DFT results

According to PBEsol, a (100) slab of PbTe2 (I4/mcm, #140) (10.3 Å thick) (remark: doubtful) has a work function Φ of 4.60 eV.